{"compound": "Na3DyBr6", "space_group": "#146", "method": "r2SCAN+rVV10 shifted to the HSE06 gap", "remark": "4f levels left out", "absorption threshold for vertical transitions at α = 1 μm⁻¹ [eV]": 5.88, "calculated offset of the absorption onset above the band gap [eV]": 0.13, "absorption threshold for vertical transitions at α = 10 μm⁻¹ [eV]": 5.93, "coefficient of direct absorption for 589 nm light [per μm]": 0.00, "limiting efficiency of a 0.5-micrometre-thick solar cell based on the direct absorption spectrum [%]": 0.0}